Simulation summary

formula  symmetry  system  expt.  theory  result
CuBe2InTe4  I-4  -  -  r2SCAN+rVV10  net magnetic moment μ 0.00 μB per atom
InGa2Sb3  Cmc21  -  -  the study of doping limits (r2SCAN, against HSE06's band edges)  p-type pinning level E_pin − E_VBM -0.92 eV; upper limit of the Fermi level under n-type doping, measured down from the CBM -0.42 eV
TaMo3Si8  P4/mmm  -  -  r2SCAN  volumetric mass density 7.03 g/cc; formation energy with respect to competing phases 37 meV atom⁻¹; cohesive energy per atom 5.61 eV/atom; total DOS at the Fermi energy 0.26 per eV per atom
Al3AsSe3  Cmc21  -  -  r2SCAN+rVV10  G-modulus 30 GPa; modulus of elasticity 75 GPa
anti-NiAs-type RhB  -  -  -  r2SCAN  net magnetic moment μ 0.00 μB per atom
BaSc8As5Se5  P2/m  -  -  r2SCAN  calculated electronic band gap 0.00 eV
AlGeTe  R-3m  -  -  vdW-DF3-opt2  volumetric mass density 4.43 g/cc; formation energy with respect to competing phases 17 meV atom⁻¹
Li4Ta3NbO12  R3  -  -  r2SCAN  compression modulus 129 GPa
GaAsO4  P2/c  V_O×  -  r2SCAN  total magnetic moment difference (cell with one vacancy minus perfect cell) 0.00 μ_B
CuGaCl4  P-43n  -  -  HSE06  enthalpy of formation -1.09 eV/atom
spinel ZnAl2S4  -  -  band gap 3.42 eV (spinel)  HSE06  calculated electronic band gap 3.44 eV
CrB6O12  R-3  -  -  r2SCAN+rVV10  net magnetic moment μ 0.00 μB per atom
Be6BCl3F12  R3m  -  -  r2SCAN  enthalpy of formation -3.05 eV/atom
Hf6Ni16Ge7  Fm-3m  -  -  r2SCAN  enthalpy of formation -0.59 eV/atom
LuAgS2  R-3m  -  -  HSE06  net magnetic moment μ 0.00 μB per atom
LiInS2  R-3m  -  -  r2SCAN+rVV10  G-modulus 38 GPa; modulus of elasticity 94 GPa
(H3O)8NiSn3(Cl2)Cl22·32H2O  P1  -  -  r2SCAN+rVV10  enthalpy of formation -1.06 eV/atom
NiIrAs2Se2  Pc  (100) face  -  r2SCAN  specific surface energy 0.64 J/m²
LaAcCoAlO6  P42/mmc  (100) face, NM calculation  -  r2SCAN  specific surface energy 1.69 J/m²
NbCoSi  Pnma  (101) face  -  RPBE  adsorption energy of intact N2 (RPBE) -0.66 eV
LuCo2B2  I4/mmm  isolated Cu impurity  -  r2SCAN  copper heat of solution 0.84 eV; enthalpy of solution of Cu at saturation 0.88 eV; lattice volume change per dissolved copper atom -1.8 Å³; change in heat of solution ΔH_sol on going from the elemental reference to saturation 0.04 eV
Hg10Zn6MoO15(BO3)  P1  -  -  HSE06  calculated Eg (direct) 1.56 eV
Si39C41  P-4m2  -  -  HSE06  volumetric mass density 3.24 g/cc; formation energy with respect to competing phases 43 meV atom⁻¹
Mo2MnC2  Cmcm  -  -  r2SCAN  site magnetic moment (max.) 2.52 μ_B; μ_0M_s 0.00 T; magnitude of the spin polarisation of the Fermi-level density of states 0.00 %; energetic preference for ferromagnetism over the lowest-lying alternative ordering -24 meV per magnetic atom